Calculated properties

We ran DD-PBE0 on HSE06 geometries on the (V(Si)–N(C)) defect complex in 4H-carborundum (polytype: 4H, defect charge: 0, total spin: 3/2, C site: hexagonal, Si site: quasi-cubic, approx. defect point group: Cs) (remark: a state with opposed spins is lower; not HSE06's ground state) and found that its total spin population on the C atoms is 2.76 electrons, its total spin population on the N atoms is 0.05 electrons and its total spin population on the Si atoms is 0.19 electrons.